the gas-phase ligand exchange ScBr3 + AlCl3 → ScBr2Cl + AlBrCl2 by ωB97X-D3(BJ) → newly formed Sc–Cl bond distance in product 1 2.26 Å, Mayer bond order between the newly bonded Sc and Cl atoms in the first product 1.11, q$_{Hirshfeld}$(Sc) in product 1 0.63 e, distance between the newly bonded Al and Br atoms in the second product 2.22 Å, Mayer bond order (MBO) of the newly formed Al–Br bond in the second product 1.27, charge on the aluminum centre in the second product by Hirshfeld partitioning 0.51 e